Calculated properties

- AgPdMn2As2(001) (No. 115), slab thickness = 19.5 Å: GGA-PBE (remark: not the ground state; doubtful: it includes the strain energy of another functional's geometry) surface energy per unit area 0.4 J/m²